Computed values

PBEsol on HSE06 geometries gives a H–W defect pair (H_i–W_Hf) in monoclinic HfO2 (charge 0, spin 1/2, about C1 symmetry, nucleus: Hf with 7 O at 2.04 to 2.25 Å, 3.31 Å from the atom with the most spin) (remark: hardly checked against measurements for such a metal; the isotropic part lacks core polarization) an A_iso(¹⁷⁷Hf) of 7.54 MHz and a dipolar ¹⁷⁷Hf hyperfine coupling constant T (A∥ = a_iso + 2T) of 0.38 MHz.